FeB-type titanium monosilicide (Pnma), (001) face, 7.4 Å thin film by DFT-PBE -> γ_surf 2.45 J/m^2